Computed values

compound & space group & functional & copper electric field gradient (V$_{zz}$) [×10²¹ V/m²] & asymmetry parameter of the electric field gradient at Cu & absolute value of the nuclear quadrupole coupling constant of copper [MHz] & highest nuclear quadrupole resonance frequency of copper [MHz] \\
\hline
Cu$_3$Pd$_2$Y & P6/mmm, #191 & r2SCAN & 4.92 & 0.52 & 26.2 & 13.7 \\